## PdCo4Fe5 in P4/m, no. 83, (101) surface plane, slab thickness = 10.4 Å
r²SCAN results
WF: 4.1 eV

## HgSnCs2Br6 in R-3, no. 148, neutral antisite Hg on the Cs sublattice (HgCs), 30-atom simulation cell, with respect to the elemental phases
SOGGA results
remark: doubtful: it includes the strain energy of another functional's geometry
defect formation enthalpy ΔHf: 4.1 eV

## WZnMg2O6 in R3, no. 146, Au incorporated on the Mg sublattice (AuMg) (site 2 of 2), site fraction 1/8
N12 results
total spin moment ms of the cell: 0.999 μ_B
max. atomic spin moment ms: 0.467 μ_B

## TaZrSe2Te2 in P-3m1, no. 164, neutral Te self-interstitial (Te_{i}), 24-atom host supercell
rev-vdW-DF2 results
DOS near EF (about ±0.4 eV): 0.431 states/eV per atom

## Ni5Pt3GeSi3 in Pm, no. 6, neutral O interstitial (O_{i}), 24-atom simulation cell, with respect to the elemental phases
DFT-LDA results
remark: doubtful: it includes the strain energy of another functional's geometry
defect formation enthalpy ΔHf: -0.1 eV

## Zn3AgBa4 in Pmm2, no. 25, neutral vacancy on the Ag sublattice (VAg), 32-atom simulation cell, with respect to the elemental phases
PET-OMat-S (machine-learned potential) results
defect formation enthalpy ΔHf: 0.9 eV

## zinc metagermanate in Pnma, no. 62, In incorporated on the Ge sublattice (InGe), site fraction 1/8
mBEEF results
total spin moment ms of the cell: 1 μ_B
max. atomic spin moment ms: 0.085 μ_B

## Ca2Sb2O7 in Fd-3m, neutral Sb vacancy, 44-atom cell
TM results
total spin moment ms of the cell: 5 μ_B
max. atomic spin moment ms: 0.447 μ_B

## InNaSeTe in Cc, no. 9, Sb incorporated on the Te sublattice (SbTe), site fraction 1/8
HLE16 results
total spin moment ms of the cell: 0.978 μ_B
max. atomic spin moment ms: 0.415 μ_B

## VCo3 in Pm-3m, Nb substituting for V, 1 in 8
mBEEF results
DOS near EF (about ±0.4 eV): 0.683 states/eV per atom

## TaCrAlC, (10-10) film, about 8 Å thick (on the ordered crystal's own axes), with Si for the outermost Al
HSE results
DOS near EF (about ±0.2 eV): 0.233 states/eV per atom
near-EF spin polarization: -17.22 %
max. atomic spin moment ms: 2.838 μ_B

## Cu7Pd3 in C2/m, no. 12, (100) surface plane, slab thickness = 12.9 Å
r²SCAN results
surface formation energy: 1.8 J/m²